hexagonal lanthana (space group P-3m1), lanthanum-site antimony, charge +1, spin 1/2, about C3v symmetry, nucleus: La with 7 O at 2.40 to 2.75 Å, 5.65 Å from the atom with the most spin, mean of 3 alike by PBEsol on HSE06 geometries (remark: this charge is never the stable one; the isotropic part lacks core polarization) → isotropic hyperfine constant a_iso of ¹³⁹La 13.7 MHz, b(¹³⁹La) (A∥ = a_iso + 2b) 2.43 MHz